crystal & symmetry & case & theory & result & measured \\
\hline
BaYCuS3 & Cmcm & - & HSE06 & a-axis lattice thermal conductivity at room temperature (BTE, HSE06) 3.59 W/m·K; bb component of the lattice thermal conductivity tensor at room temperature (BTE with HSE06 force constants) 1.77 W/m·K; BTE-predicted c-direction phonon thermal conductivity κ$_{ph}$ at room temperature in HSE06 1.98 W/m·K; phonon mean-free-path at a normalised accumulated thermal conductivity of 0.5 at room temperature (Peierls–Boltzmann equation, HSE06) 16.5 nm; mean lattice contribution to the thermal conductivity at room temperature with all elements monoisotopic (Boltzmann equation, HSE06) 2.46 W/m·K; relative contribution of four-phonon processes to the scattering of heat-carrying modes at room temperature, from the Boltzmann transport equation with HSE06 11.8 % & - \\
Nb$_{3}$MoSe$_{8}$ & Pm & - & isotropic Eliashberg theory in PBEsol & superconducting T$_{c}$ within the isotropic approximation to Eliashberg theory 12.2 K & - \\
NaAs & P21/c & - & r2SCAN & theoretical bandgap energy 0.90 eV & - \\
tin ditelluride & P$\bar{3}$m1 & - & optB86b-vdW & ρ 6.65 g cm⁻³; formation energy ΔE$_{cp}$ relative to the most competing phases 67 meV per atom; DOS at the Fermi level 0.55 per eV per atom & - \\
Ba$_{3}$ZnO$_{4}$ & Cmc2$_{1}$ & light: 250, lifetime: 1, gap: HSE06, bands: semilocal & HSE06, with r2SCAN's spin-orbit correction & theoretical energy gap of the cell's light-absorbing material 4.14 eV & - \\
PrRu3B2 & P6/mmm & - & r2SCAN & line resistivity at 8 nm linewidth and 300 K (square cross-section, r2SCAN with any spin-orbit coupling correction) 31.3 μΩ·cm; Drude relaxation time at room temperature 6.85 fs; r2SCAN Ziman electron-phonon resistivity at 77 K, SOC-corrected where applicable 5.70 μΩ·cm; unscreened plasma frequency ω$_{p}$ from the r²SCAN functional 4.55 eV; d ln ρ$_{e}$-ph/dT at room temperature (r2SCAN, SOC-corrected where applicable) 0.374 % per K; maximum-to-minimum directional resistivity ratio from r2SCAN with any spin-orbit coupling correction 1.69 & - \\
Cu$_{4}$TeS$_{3}$ & Pmn2$_{1}$ & - & HSE06 & theoretical bandgap energy 0.00 eV & - \\
YB4 & P4/mbm & (201) surface & r2SCAN & work function φ 3.63 eV & YB4 (phase not stated): work function 3.45 eV (1890 K, effective work function, approximate, thermionic emission) \\
orthorhombic lanthanum dititanate & Cmc2$_{1}$ & - & r2SCAN with independent particles and HSE06's gap, at long wavelengths & long-wavelength birefringence in the independent-particle approximation 0.025; static refractive index in the independent-particle approximation 2.16 & - \\
La$_{5}$S$_{7}$ & C2/m & - & r2SCAN & net spin moment 0.00 μB/atom & - \\
K$_{2}$Th$_{2}$S$_{5}$ & Cmce & - & Meep, on r2SCAN+rVV10 with the gap of HSE06 & wire-grid ER (193 nm) 35.9 dB; optical transmittance of the wire grid at a wavelength of 193 nm 26 % & - \\
MgZn$_{3}$S$_{4}$ & P$\bar{4}$3m & (331)-oriented surface & r2SCAN & surface energy per unit area 0.77 J m⁻² & - \\